Simulation summary

## monoclinic ZrO2, substitutional Se impurity at the O site, charge +1, spin 1/2, on the O site with 3 Zr at a mean 2.09 Å, about C1 symmetry, nucleus: Zr with 6 O at 2.05 to 2.28 Å and 1 Se at 2.54 Å, 2.54 Å from the atom with the most spin
r2SCAN on HSE06 geometries results
remark: this charge is never the stable one; the isotropic part is numerically unsure by about 3 MHz; the isotropic part lacks core polarization; in a test radical the isotropic part was over 25% off the all-electron value
⁹¹Zr Fermi contact term A_iso: -15.1 MHz